Simulation summary

hexagonal BaHfAs2 (P6_3/mmc)
functional: GGA-PBEsol
heat of formation: -1.07 eV per atom

rhombohedral KHCl2 (R-3m)
functional: BEEF-vdW
heat of formation: -1.31 eV per atom